compound & symmetry & system & functional & remark & surface energy γ [J m-2] \\
\hline
In2Ga2STe3 & R3m & (11-20) surface, 8.3 Å film & HISS & doubtful: it includes the strain energy of another functional's geometry & 0.06 \\
double perovskite Sr2IrCuO6(100) surface & - & 5.3 Å thick film & LDA & not the ground state; doubtful: it includes the strain energy of another functional's geometry & 1.33 \\